Compound  Symmetry  System  Functional  Remark  Result
Ru(0001) slab with an adatom  -  reaction Ru(acac)* + Hacac(g) → Ru(acac)2* + 0.5 H2(g) at the added Ru atom (originally bonded to 3 Ru), 1.57 nm² surface cell  rev-vdW-DF2//r2SCAN+rVV10  not checked against measurements; its electronic state is in doubt  reaction energy of the ligand's uptake -1.73 eV
C2H5/α-cristobalite SiO2(101), single-silanol density 4.9 nm⁻²  -  intact molecule, surface coverage 0.61 nm^-2  HSE06-D3//r2SCAN+rVV10  the same calculation in r2SCAN+rVV10 missed its lab check  adsorption energy (negative if bound) -0.40 eV
c-[CCHCHCHCHCH]* + O* → c-[CCCHCHCHCH]* + OH* on Ir(111)  -  -  rev-vdW-DF2  not checked against measurements  reaction energy with each species adsorbed separately 0.52 eV
wurtzite GaN with Y on 33.3% of the cation sites  -  (0001) film at -2% biaxial strain, one quasi-random Ga32Y16N48 cell, single domain  r2SCAN+rVV10  this method missed its lab check  effective piezoelectric coefficient d33,f of a clamped film along the film normal 5.39 pm/V
the gas-phase oxidative addition IrCl(CO)3 + Si2H6 → Ir(SiH3)2Cl(CO)3  -  -  ωB97X-D3(BJ)  -  q(Ir) (Hirshfeld, reactant 1) 0.00 e; length of the reacting Si–Si bond in the second reactant 2.33 Å; Mayer bond order for the Si-Si bond of the second reactant that undergoes reaction 0.95; Si Hirshfeld charge (reaction site, second reactant) 0.2 e
amorphous In-Ga oxide (In:Ga = 2:1)  -  O atom (of a hydroxyl; neighbours In at 2.11 Å (which has 5 O), In at 2.25 Å (5 O), In at 2.31 Å (6 O); H at 0.989 Å; 0.99 Å from the defect) at interstitial H (charge +1; as a hydroxyl; nearest metals In at 2.5 Å, In at 2.6 Å, Ga at 2.6 Å, In at 2.6 Å and In at 2.7 Å)  r2SCAN ΔSCF  a learned potential made the glass; without the cell's charged background, about 0.2 eV higher per unit of positive charge  O 1s core-level shift (CLS) from the mean O binding energy in the pristine film 1.88 eV
ion-pair dissociation of gaseous AsBr into As⁺ and Br⁻ by electron impact  -  -  CCSD(T)//ωB97X-D3(BJ)  not checked against measurements; an atom's spin-orbit lowering may be too small  0 K thermochemical threshold energy 8.99 eV
an isolated pair of neutral Na and Ba atoms  -  lowest electronic state found, relative to the separate atoms  scalar-relativistic PBE0  not checked against measurements  potential energy of interaction with the atoms 0.5 Å apart 1150.7 eV; potential energy of interaction with the atoms 0.6 Å apart 682.2 eV; potential energy of interaction with the atoms 0.7 Å apart 419.2 eV; potential energy of interaction with the atoms 0.8 Å apart 258.7 eV; potential energy of interaction with the atoms 0.9 Å apart 164.2 eV; potential energy of interaction with the atoms 1 Å apart 108.7 eV
tetragonal Hf0.5Zr0.5O2:Y,Ta (P42/nmc, 12.5% Y and 12.5% Ta relative to all cations)  -  fully relaxed Hf12Zr12Y4Ta4O64 supercell, one special quasi-random structure  r2SCAN  not checked against measurements  mean high-frequency relative permittivity 4.85
extra Ca atom in amorphous fluorosilicate glass (SiOF) with 7% F  -  charge state +1, averaged over the lowest-energy site in each cell  r2SCAN  the glass is a bond-switching model; charge or spin leaves the guest in some cells  electrons lost by Ca according to Bader charge analysis 1.38 e; total magnetic moment 1 Bohr magnetons
β-Si3N4  P63/m  Hf on Si's site  HSE06  -  closest hafnium–nitrogen distance, charge state 0 1.98 Å; Hf off-site displacement, q = 0 0.15 Å; closest hafnium–nitrogen distance, charge state -1 2.00 Å; Hf off-site displacement, q = -1 0.30 Å; closest hafnium–nitrogen distance, charge state -2 2.00 Å; Hf off-site displacement, q = -2 0.32 Å
the gas-phase dissociation TiF4(C2H4) → TiF4 + C2H4  -  -  r2SCAN-D4//ωB97X-D3(BJ)  not checked against measurements  0 K bond dissociation energy 0.17 eV
manganese at the coincidence-lattice interface of ruthenium (0001) with the nitrogen-terminated (111) face of TiN  -  substituting on the most compressed Ru site, one solute atom per 1.01 nm², matched at 16:13 surface cells, rotated by 13.9°, TiN strained by 0.3% and 0.3%  r2SCAN  not checked against measurements; an idealized interface, with no sites tried inside the TiN  segregation energy relative to a substitutional site in bulk Ru (negative = favorable segregation) -0.93 eV
amorphous Al2O3 with 7.2 OH per nm²  -  1,2,4-triazole adsorbed, 1.11 nm² cell, gas at 10 Pa  transition-state theory on HSE06-D3(BJ)//r2SCAN+rVV10  not checked against measurements; includes a surface proton's move; one patch of a glass that a learned potential made; the slab has a lower form  log₁₀ of the equilibrium fractional surface coverage of the undissociated molecule at 250 °C, reactions excluded -0.1
amorphous multicomponent oxide with In, Ga and Zn cations in a mole ratio of 1:3:6  -  O atom (bonded to 1 Ga and 3 Zn; 3.35 Å from the defect) at an O vacancy (charge +2; the missing O was bonded to 1 Ga and 3 Zn; nearest metals Zn at 1.9 Å, Zn at 2.4 Å, Ga at 2.8 Å, Zn at 3.0 Å and Zn at 3.1 Å)  r2SCAN  not checked against measurements; a learned potential made the glass; without the cell's charged background, about 0.2 eV higher per unit of positive charge; with the core hole its sign may differ  initial-state O 1s binding energy relative to the average for oxygen in the defect-free film 0.43 eV; initial-state ΔBE(O 1s) vs. the same atom without the defect -0.12 eV
Ag  Fm-3m  free-standing 3.05 nm thick (110) film, 21 atomic layers  RPBE on rescaled r2SCAN geometries  this method missed its lab check on elements' work functions  Φ 3.95 eV
the gas-phase reaction SiH3(NCO) → SiH2 + HNCO  -  -  transition-state theory on ωB97M-V//PBE0-D3(BJ)  not checked against measurements  common logarithm of the unimolecular rate coefficient in the high-pressure limit (s⁻¹), 200 °C -23.1; common logarithm of the unimolecular rate coefficient in the high-pressure limit (s⁻¹), 300 °C -16.6; common logarithm of the unimolecular rate coefficient in the high-pressure limit (s⁻¹), 400 °C -12.1
the gas-phase ion-pair formation e⁻ + SiEt(OMe) → SiEt⁺ + OCH3⁻ + e⁻  -  -  PBE0-D3(BJ)//ωB97X-D3(BJ)  not checked against measurements  0 K thermochemical threshold energy 9.88 eV
amorphous multicomponent oxide with In, Ga and Zn cations in a mole ratio of 1:3:2  -  24 Zn atoms, no defects, quench #4  LAK on r2SCAN geometries  such values missed their lab check; a learned potential made the glass  average magnitude of the ⁶⁷Zn quadrupole coupling constant C_Q over all Zn atoms 20.3 MHz; ⁶⁷Zn QCC C_Q (mean magnitude over the 20 atoms with oxygen coordination number 4) 20.6 MHz; ⁶⁷Zn QCC C_Q (mean magnitude over the 4 atoms with oxygen coordination number 5) 18.9 MHz
m-zirconium dioxide  -  nitrogen substitutional on oxygen paired with a silicon substitutional on zirconium, charge +3, on the O site with 3 Zr at 2.05 to 2.16 Å, atom: N with 2 O at 1.41 to 1.45 Å, 1 Si at 1.82 Å and 1 Zr at 2.57 Å, part of the defect  r2SCAN ΔSCF  such values missed their lab check  N 1s core-level shift with respect to N_O in the -1 charge state 6.66 eV; initial-state term of ΔEB(N 1s) (reference: N on the O site, defect charge -1) 5.87 eV; final-state screening term in ΔEB(N 1s) relative to N_O(q = -1) 0.79 eV
isolated neutral Ar–Cd diatomic system  -  lowest state found, classical two-body scattering using the repulsive portion of V(R), COM collision energy  scalar-relativistic r2SCAN  not checked against measurements; the basis may hold a barely bound electron too tightly  diffusion cross section at 3000 eV 0.657 Å²
F⁻ + HfCl3⁺ ion-pair channel of gas-phase HfFCl3 under electron impact  -  -  r2SCAN-D4//ωB97X-D3(BJ)  not checked against measurements  0 K thermochemical threshold energy 11.35 eV
InPdSr  Pnma, orthorhombic  r2SCAN cell and atomic positions, with c > a > b  r2SCAN  -  ballistic conductance per unit area across the (001) plane 0.273 ×10¹⁵ S/m²; ballistic conductance per unit area across the (100) plane 0.311 ×10¹⁵ S/m²; ballistic conductance per unit area across the (010) plane 0.502 ×10¹⁵ S/m²; ballistic conductance per unit area across the (110) plane 0.488 ×10¹⁵ S/m²; ballistic conductance per unit area across the (101) plane 0.303 ×10¹⁵ S/m²; ballistic conductance per unit area across the (011) plane 0.465 ×10¹⁵ S/m²
Si(111) with a full layer of H, one on each top Si atom  -  etch step (*Si)3SiF + HCl(g) → (*Si)2SiClF + *SiH (HCl breaking the Si-Si back bond), 1.15 nm² surface cell  RPBE//r2SCAN+rVV10  r2SCAN+rVV10 missed its lab check on barriers  activation energy Ea, referenced to the adsorbed state 2.07 eV; transition state energy with respect to the separated reactants 2.04 eV; reverse barrier 1.58 eV